Calculations on Mn9Au31 (space group P4/m) with r2SCAN yield a mean Bader basin volume (Mn) of 11.1 Å³ and a mean Bader basin volume (Au) of 18.7 Å³. Calculations on Sc3Au2In (space group P4/mmm) with r2SCAN yield a mean Bader basin volume (Sc) of 11.7 Å³, a mean Bader basin volume (Au) of 28.5 Å³ and a mean Bader basin volume (In) of 30.3 Å³. Calculations on hexagonal La₂Ag₆Al₉ (space group P6/mmm, hexagonal) with r2SCAN yield a mean Bader basin volume (La) of 22.8 Å³, a mean Bader basin volume (Ag) of 25.1 Å³ and a mean Bader basin volume (Al) of 17.1 Å³. With r2SCAN, we obtain for orthorhombic Mg₂Co₅P₃ (space group Cmc2₁, orthorhombic) a mean Bader basin volume (Mg) of 5.0 Å³, a mean Bader basin volume (Co) of 12.2 Å³ and a mean Bader basin volume (P) of 16.1 Å³. With r2SCAN+rVV10, we obtain for Ca5Sn2Sb6 (space group Pbam) a mean Bader basin volume (Ca) of 15.3 Å³, a mean Bader basin volume (Sn) of 28.5 Å³ and a mean Bader basin volume (Sb) of 43.8 Å³. Calculations on Ca2PdCu4Ge3 (space group P-4m2) with r2SCAN yield a mean Bader basin volume (Ca) of 13.5 Å³, a mean Bader basin volume (Pd) of 20.4 Å³, a mean Bader basin volume (Cu) of 15.5 Å³ and a mean Bader basin volume (Ge) of 20.7 Å³. Calculations on monoclinic Ba₂In₂Sn₇ (space group C2/m, monoclinic) with r2SCAN yield a mean Bader basin volume (Ba) of 29.3 Å³, a mean Bader basin volume (In) of 31.7 Å³ and a mean Bader basin volume (Sn) of 33.8 Å³. Calculations on monoclinic CaHI₂ (space group C2/m, monoclinic) with r2SCAN+rVV10 yield a mean Bader basin volume (Ca) of 14.6 Å³, a mean Bader basin volume (H) of 8.2 Å³ and a mean Bader basin volume (I) of 54.0 Å³. With r2SCAN, we obtain for Ba2Mg6PdZn (space group Fm-3m) a mean Bader basin volume (Ba) of 33.9 Å³, a mean Bader basin volume (Mg) of 14.8 Å³, a mean Bader basin volume (Pd) of 66.1 Å³ and a mean Bader basin volume (Zn) of 59.9 Å³. With r2SCAN, we obtain for orthorhombic PrPtSn (space group Pnma, orthorhombic) a mean Bader basin volume (Pr) of 20.7 Å³, a mean Bader basin volume (Pt) of 27.4 Å³ and a mean Bader basin volume (Sn) of 22.6 Å³. Calculations on monoclinic Zn₂TiF₈ (space group C2/m, monoclinic) with r2SCAN yield a mean Bader basin volume (Zn) of 8.8 Å³, a mean Bader basin volume (Ti) of 6.5 Å³ and a mean Bader basin volume (F) of 13.2 Å³. With r2SCAN+rVV10, we obtain for orthorhombic NaAg₂Cl₅ (space group Cmcm, orthorhombic) a mean Bader basin volume (Na) of 9.6 Å³, a mean Bader basin volume (Ag) of 16.9 Å³ and a mean Bader basin volume (Cl) of 29.4 Å³. Calculations on pyrite-type PdN2 (space group Pa-3) with r2SCAN yield a mean Bader basin volume (Pd) of 14.0 Å³ and a mean Bader basin volume (N) of 8.9 Å³. With r2SCAN+U, we obtain for rhombohedral MnPtF₆ (space group R-3, rhombohedral) a mean Bader basin volume (Mn) of 9.7 Å³, a mean Bader basin volume (Pt) of 12.3 Å³ and a mean Bader basin volume (F) of 14.0 Å³. With r2SCAN, we obtain for monoclinic Rb(O₂)₃ (space group C2/c, monoclinic) a mean Bader basin volume (Rb) of 25.4 Å³ and a mean Bader basin volume (O) of 13.6 Å³. With r2SCAN+rVV10, we obtain for CuInAt4 (space group I-4) a mean Bader basin volume (Cu) of 18.0 Å³, a mean Bader basin volume (In) of 24.2 Å³ and a mean Bader basin volume (At) of 49.8 Å³. With r2SCAN, we obtain for orthorhombic La₃ScSn₂ (space group Immm, orthorhombic) a mean Bader basin volume (La) of 28.4 Å³, a mean Bader basin volume (Sc) of 19.4 Å³ and a mean Bader basin volume (Sn) of 44.6 Å³. With r2SCAN+rVV10, we obtain for C10H12N4O5 (space group P-1) a mean Bader basin volume (C) of 8.0 Å³, a mean Bader basin volume (H) of 3.6 Å³, a mean Bader basin volume (O) of 17.0 Å³ and a mean Bader basin volume (N) of 13.5 Å³. Calculations on Y2GaAl (space group P21/m) with r2SCAN yield a mean Bader basin volume (Y) of 18.5 Å³, a mean Bader basin volume (Ga) of 33.6 Å³ and a mean Bader basin volume (Al) of 28.2 Å³. Calculations on (ClO2)RuF6 (space group P2/c) with r2SCAN+rVV10 yield a mean Bader basin volume (Ru) of 9.3 Å³, a mean Bader basin volume (Cl) of 10.1 Å³, a mean Bader basin volume (O) of 15.3 Å³ and a mean Bader basin volume (F) of 14.3 Å³. Calculations on hexagonal VCrPt₆ (space group P-6m2, hexagonal) with r2SCAN yield a mean Bader basin volume (V) of 9.1 Å³, a mean Bader basin volume (Cr) of 9.4 Å³ and a mean Bader basin volume (Pt) of 16.7 Å³. With r2SCAN+rVV10, we obtain for monoclinic Rb₂NaSbCl₆ (space group P2₁/c, monoclinic) a mean Bader basin volume (Rb) of 28.5 Å³, a mean Bader basin volume (Na) of 8.9 Å³, a mean Bader basin volume (Sb) of 18.1 Å³ and a mean Bader basin volume (Cl) of 34.4 Å³. Calculations on orthorhombic TiVC (space group Pnma, orthorhombic) with r2SCAN yield a mean Bader basin volume (Ti) of 10.8 Å³, a mean Bader basin volume (V) of 13.1 Å³ and a mean Bader basin volume (C) of 11.9 Å³. With r2SCAN, we obtain for monoclinic Ba₃ScGa₂O₈ (space group C2/m, monoclinic) a mean Bader basin volume (Ba) of 23.7 Å³, a mean Bader basin volume (Sc) of 8.3 Å³, a mean Bader basin volume (Ga) of 8.8 Å³ and a mean Bader basin volume (O) of 15.0 Å³. Calculations on orthorhombic Ca₃Pt₄Si₄ (space group Immm, orthorhombic) with r2SCAN yield a mean Bader basin volume (Ca) of 13.2 Å³, a mean Bader basin volume (Pt) of 26.7 Å³ and a mean Bader basin volume (Si) of 16.1 Å³. With r2SCAN, we obtain for orthorhombic Mo₂RhIr₅ (space group Amm2, orthorhombic) a mean Bader basin volume (Mo) of 11.7 Å³, a mean Bader basin volume (Rh) of 13.7 Å³ and a mean Bader basin volume (Ir) of 15.5 Å³. Calculations on orthorhombic BaNi₂Sc₈O₁₅ (space group Cmc2₁, orthorhombic) with r2SCAN+U yield a mean Bader basin volume (Ba) of 24.6 Å³, a mean Bader basin volume (Ni) of 8.8 Å³, a mean Bader basin volume (Sc) of 8.3 Å³ and a mean Bader basin volume (O) of 13.6 Å³. With r2SCAN+rVV10, we obtain for AgGe2AsSe6 (space group C2/c) a mean Bader basin volume (Ag) of 20.1 Å³, a mean Bader basin volume (Ge) of 15.9 Å³, a mean Bader basin volume (As) of 22.3 Å³ and a mean Bader basin volume (Se) of 29.5 Å³. With r2SCAN+rVV10, we obtain for monoclinic C₁₂H₂₀CoN₆O₈S₂ (space group C2/m, monoclinic) a mean Bader basin volume (Co) of 9.1 Å³, a mean Bader basin volume (C) of 9.9 Å³, a mean Bader basin volume (O) of 16.6 Å³, a mean Bader basin volume (N) of 12.2 Å³, a mean Bader basin volume (H) of 4.3 Å³ and a mean Bader basin volume (S) of 32.0 Å³. Calculations on orthorhombic Ba₂Ni₃Ga₅ (space group Ibam, orthorhombic) with r2SCAN yield a mean Bader basin volume (Ba) of 25.5 Å³, a mean Bader basin volume (Ni) of 18.0 Å³ and a mean Bader basin volume (Ga) of 19.6 Å³. With r2SCAN, we obtain for monoclinic RhPd₃Sn₄ (space group Pm, monoclinic) a mean Bader basin volume (Rh) of 19.2 Å³, a mean Bader basin volume (Pd) of 19.2 Å³ and a mean Bader basin volume (Sn) of 19.1 Å³. Calculations on monoclinic YbCu₂Mo₃O₁₂ (space group P2₁/m, monoclinic) with r2SCAN+U yield a mean Bader basin volume (Yb) of 12.5 Å³, a mean Bader basin volume (Cu) of 10.2 Å³, a mean Bader basin volume (Mo) of 10.4 Å³ and a mean Bader basin volume (O) of 14.9 Å³.